DFT results

r2SCAN gives a Br substitutional on O in baddeleyite-type hafnium oxide (O site surrounded by 3 Hf atoms averaging 2.08 Å away, m_tot(q = +4) = 1 μB, m_tot(q = +3) = 0 μB) (remark: it has rearranged away from the named sites; one charge is never the lowest (negative U); one charge would lose its carrier to a band; the host also self-traps holes; such barriers missed their lab check, and real ones can be far lower) a classical barrier to hole trapping by the defect in charge state +3, from configuration-coordinate curves of 0.57 eV.

r2SCAN gives an Ir interstitial defect in alpha-quartz silica (space group P3221, No. 154) (net spin moment: 1 μB for charge 0, 0 μB for charge -1) (remark: such barriers missed their lab check, and real ones can be far lower) a classical barrier for electron capture at charge state 0 (configuration-coordinate diagram) of 0.39 eV, a Marcus barrier height for electron trapping at the defect with charge 0 of 0.24 eV and a hole capture barrier from Marcus theory (initial charge state -1) of 1.71 eV.

HSE06 predicts that the H–C complex (H(i)–C(Si)) in β-silicon nitride (μ_tot(q = 0) = 1 μB, μ_tot(q = -1) = 0 μB, q = 0 in a metastable atomic configuration) (remark: it has rearranged away from the named sites; one charge is never the lowest (negative U); from an extrapolated curve; such barriers missed their lab check, and real ones can be far lower) has a classical barrier to hole trapping by the defect in charge state -1, from configuration-coordinate curves of 0.29 eV.

HSE06 predicts that the vacancy–B complex (V(Si)–B(Si)) in 4H-silicon carbide (space group P63mc, No. 186) (Si(h)–Si(h) pair, M = 2 μB (q = -1), M = 3 μB (q = -2), metastable at q = -1) (remark: may be a broken-symmetry spin state; the spin is unsure; the pair isn't bound at some charges; such barriers missed their lab check, and real ones can be far lower) has a classical barrier for electron capture at charge state -1 (configuration-coordinate diagram) of 1.50 eV and a Marcus barrier height for electron trapping at the defect with charge -1 of 1.44 eV.

HISS gives a N-on-Ga antisite in GaN (gallium nitride) (net spin moment: 1 μB for charge +3, 0 μB for charge +2) (remark: such barriers missed their lab check, and real ones can be far lower) a classical barrier for electron capture at charge state +3 (configuration-coordinate diagram) of 2.36 eV, a Marcus barrier height for electron trapping at the defect with charge +3 of 2.13 eV, a classical barrier to hole trapping by the defect in charge state +2, from configuration-coordinate curves of 0.00 eV and a hole capture barrier from Marcus theory (initial charge state +2) of 0.00 eV.